rev-vdW-DF2 run on reaction Ti(N(CH3)2)3(Cp)* → Ti(cyclo[CCHCHCHCH])(N(CH3)2)3* + H* on Si-terminated C54-TiSi2(111) precovered with 2.8 (Cp) per nm², simulation cell of 1.82 nm² in the surface plane finished: stretched C-H bond length in the TS geometry (bond breaking) = 1.54 angstrom, imaginary frequency of the transition state (magnitude, rigid slab) = 776 cm^-1, net Bader charge of the adsorbate at the transition state = -0.69 e, zero-point energy correction to the forward activation energy = -0.11 eV
rev-vdW-DF2 run on surface reaction CHC* → C2* + H* over η2-CuAl(001) (Al/Cu termination, b < c < a setting) finished: stretched C-H bond length in the TS geometry (bond breaking) = 1.77 angstrom, imaginary frequency of the transition state (magnitude, rigid slab) = 719 cm^-1, net Bader charge of the adsorbate at the transition state = -2.18 e, zero-point energy correction to the forward activation energy = -0.11 eV
rev-vdW-DF2 run on elementary step CH₃CH₂OH* → CH₃CHOH* + H* on the Rh(111) surface precovered by 2.5 Me-amd nm⁻², 1.57 nm² cell, Me-amd: N,N'-dimethylacetamidinate finished: stretched C-H bond length in the TS geometry (bond breaking) = 1.57 angstrom, imaginary frequency of the transition state (magnitude, rigid slab) = 654 cm^-1, net Bader charge of the adsorbate at the transition state = -0.06 e, zero-point energy correction to the forward activation energy = -0.16 eV
rev-vdW-DF2 run on reaction cyclo[CH2CH2CH2CHCHCH]* → chd* + H* on Mo/Si-terminated tetragonal MoSi2(110), chd: 1,3-cyclohexadiene finished: stretched C-H bond length in the TS geometry (bond breaking) = 1.65 angstrom, imaginary frequency of the transition state (magnitude, rigid slab) = 696 cm^-1, net Bader charge of the adsorbate at the transition state = -1.56 e, zero-point energy correction to the forward activation energy = -0.10 eV
rev-vdW-DF2 run on dissociation of adsorbed CH₃CH₂NCH₂ into CH₂CH₂NCH₂* and H* on Al-terminated Ni₂Al₃(101̄1) finished: stretched C-H bond length in the TS geometry (bond breaking) = 1.49 angstrom, imaginary frequency of the transition state (magnitude, rigid slab) = 1304 cm^-1, net Bader charge of the adsorbate at the transition state = -2.35 e, zero-point energy correction to the forward activation energy = -0.20 eV
rev-vdW-DF2 run on reaction Ru(tmm)(CO)3* → Ru(CH2C(CH)CH2)(CO)3* + H* on Ru(10-15) precovered with 11.8 H per nm², 1.69 nm² cell, tmm: trimethylenemethane finished: stretched C-H bond length in the TS geometry (bond breaking) = 1.63 angstrom, imaginary frequency of the transition state (magnitude, rigid slab) = 799 cm^-1, net Bader charge of the adsorbate at the transition state = -1.23 e, zero-point energy correction to the forward activation energy = -0.15 eV
rev-vdW-DF2 run on reaction Ir(cod)(Cp)* → Ir(cyclo[CCH2CH2CHCHCH2CH2CH])(Cp)* + H* on Ir(111) precovered with 5.6 NH per nm², 1.61 nm² cell, cod: 1,5-cyclooctadiene (remark: the layer has a lower arrangement that the search missed; the layer rearranges into a higher form than its reference, and a lower one may exist; the search may have missed a lower arrangement of the layer) finished: stretched C-H bond length in the TS geometry (bond breaking) = 1.70 angstrom, imaginary frequency of the transition state (magnitude, rigid slab) = 667 cm^-1, net Bader charge of the adsorbate at the transition state = -0.03 e, zero-point energy correction to the forward activation energy = -0.20 eV
rev-vdW-DF2 run on the reaction MoH2Cp2* → MoH2(cyclo[CCHCHCHCH])(Cp)* + H* on Mo(321) precovered with 1.8 (Cp) per nm², 1.67 nm² cell finished: stretched C-H bond length in the TS geometry (bond breaking) = 1.57 angstrom, imaginary frequency of the transition state (magnitude, rigid slab) = 1035 cm^-1, net Bader charge of the adsorbate at the transition state = -2.38 e, zero-point energy correction to the forward activation energy = -0.11 eV
rev-vdW-DF2 run on the reaction CoCp(CO)2* → Co(cyclo[CCHCHCHCH])(CO)2* + H* on Co/Si-terminated CoSi(100) precovered with 15.4 H per nm², 1.56 nm² cell (remark: the barrier may be too high, as the path starts above the reactants' lowest state) finished: stretched C-H bond length in the TS geometry (bond breaking) = 1.45 angstrom, imaginary frequency of the transition state (magnitude, rigid slab) = 457 cm^-1, net Bader charge of the adsorbate at the transition state = -0.41 e, zero-point energy correction to the forward activation energy = -0.16 eV
rev-vdW-DF2 run on surface reaction CH₃C(N)NC_ads → CH₂C(N)NC_ads + H_ads on RuAl(110), Al/Ru termination finished: stretched C-H bond length in the TS geometry (bond breaking) = 1.55 angstrom, imaginary frequency of the transition state (magnitude, rigid slab) = 758 cm^-1, net Bader charge of the adsorbate at the transition state = -1.56 e, zero-point energy correction to the forward activation energy = -0.12 eV
rev-vdW-DF2 run on the reaction Zr(CH3)* → Zr(CH2)* + H* on Al-terminated D023-ZrAl3(110) (remark: the barrier may be too low, as DFT didn't follow the whole path) finished: stretched C-H bond length in the TS geometry (bond breaking) = 1.64 angstrom, imaginary frequency of the transition state (magnitude, rigid slab) = 988 cm^-1, net Bader charge of the adsorbate at the transition state = -0.29 e, zero-point energy correction to the forward activation energy = -0.11 eV
rev-vdW-DF2 run on reaction CH3* → CH2* + H* on Si-terminated Mo3Si(110) precovered with 7.4 CH3 per nm², simulation cell of 1.35 nm² in the surface plane (remark: the layer has a lower arrangement that the search missed; the barrier may be too high, as the path starts above the reactants' lowest state) finished: stretched C-H bond length in the TS geometry (bond breaking) = 1.70 angstrom, imaginary frequency of the transition state (magnitude, rigid slab) = 820 cm^-1, net Bader charge of the adsorbate at the transition state = -1.03 e, zero-point energy correction to the forward activation energy = -0.14 eV